First-principles data

- tetragonal Pt<sub>2</sub>SrGe<sub>2</sub> (space group No. 139), wavelength: 633, thickness: 10: r²SCAN, from the optical spectrum plasma energy of the free electrons 5.58 eV